Q: What does GAM give for A15 Ti3Ir (remark: doubtful: the cell is unstable against strain in DFT)?
A: The bulk modulus B0 is 157 GPa.

Task: estimate the PET-MAD-S 1.6 (machine-learned potential) result for V2In in Cmcm.
Answer: bulk modulus B0 145 GPa